Calculated properties

AlN, substitutional Sr on the Al site, charge +1, spin 1, about Cs symmetry, nucleus: Al with 4 N at 1.85 to 1.90 Å, 1.9 Å from the atom with the most spin, mean of 4 alike
functional: r2SCAN on HSE06 geometries
remark: the isotropic part lacks core polarization
isotropic ²⁷Al hyperfine coupling a: -12.4 MHz
axial ²⁷Al hyperfine coupling b (A∥ = a + 2b): 0.26 MHz

corundum (Al$_2$O$_3$), complex of substitutional Ga on the Al site and substitutional N on the O site, charge 0, spin 1/2, about C1 symmetry, nucleus: Al with 5 O at 1.84 to 2.02 Å and 1 N at 2.01 Å, 2.01 Å from the atom with the most spin
functional: DD-PBE0 on HSE06 geometries
remark: the isotropic part lacks core polarization
isotropic ²⁷Al hyperfine coupling a: 5.50 MHz
axial ²⁷Al hyperfine coupling b (A∥ = a + 2b): 4.05 MHz